Calculated properties

polar o-phase (Pca21) ZrO2 containing uncompensated O vacancies at a site concentration of 1.56%, pseudomorphic to the polar phase's (111) plane biaxially strained by +2%, adopting its own minimum-energy orientation, Zr32O63 cell by GGA-PBEsol (remark: not checked against measurements) -> shortest pseudocubic lattice parameter 5.094 angstrom, b_pc (a_pc ≤ b_pc ≤ c_pc) 5.095 angstrom, largest of the three pseudocubic cell lengths 5.299 angstrom
non-polar orthorhombic (Pbcn) HfO2 with Ti on 12.5% of the cation sites, clamped to the polar phase's (001) plane at -2% biaxial strain, in its own lowest orientation, one quasi-random Hf28Ti4O64 cell by r2SCAN+rVV10 (remark: not checked against measurements) -> shortest pseudocubic lattice parameter 4.878 angstrom, b_pc (a_pc ≤ b_pc ≤ c_pc) 5.108 angstrom, largest of the three pseudocubic cell lengths 5.684 angstrom
HfO2 (polar orthorhombic Pca2₁) doped with Ba on 6.25% of the cation sublattice and charge-balanced by vacancies on 3.12% of O sites, lattice-matched to the polar phase's (111) plane under +2% biaxial strain, own minimum-energy orientation, cation disorder from a single Hf30Ba2O62 SQS by DFT-LDA (remark: not checked against measurements) -> shortest pseudocubic lattice parameter 5.018 angstrom, b_pc (a_pc ≤ b_pc ≤ c_pc) 5.094 angstrom, largest of the three pseudocubic cell lengths 5.218 angstrom
polar Pca2₁ phase of ZrO2 with 12.5 cat.% Ce, lattice-matched to the polar phase's (001) plane under 0% biaxial strain, own minimum-energy orientation, cation disorder from a single Zr28Ce4O64 SQS by r²SCAN (remark: not checked against measurements) -> shortest pseudocubic lattice parameter 5.123 angstrom, b_pc (a_pc ≤ b_pc ≤ c_pc) 5.155 angstrom, largest of the three pseudocubic cell lengths 5.323 angstrom